With r2SCAN+rVV10, we obtain for a Cl atom (in Cl3Ti; bonded to Ti, and to Ga of the surface) of the adsorbed product of the step O-H* + TiCl4 → O-TiCl3* + HCl on a-InGaZnO$_4$ with OH coverage of 6.9 nm⁻² (θ = 0.86 nm⁻²) (remark: one small patch, and a learned potential made the glass; the surface is metastable, as it has a lower form; the product may have lower forms) a length of the Cl–Ti bond of 2.42 Å, a r(Cl_ads–Ga_surf) of 2.40 Å and a z − z(top heavy atom of the adsorbate-free surface) of 1.3 Å.
Calculations on a Cl atom (bonded to Ti, and to Mg of the surface; one of 4 alike) of intact adsorbed TiCl4 on MgO(100) (clean surface) (θ = 0.71 nm⁻²) with r2SCAN+rVV10 (remark: a bond of the surface opens) yield a length of the Cl–Ti bond of 2.32 Å, a r(Cl_ads–Mg_surf) of 2.65 Å and a z − z(top heavy atom of the adsorbate-free surface) of 2.7 Å.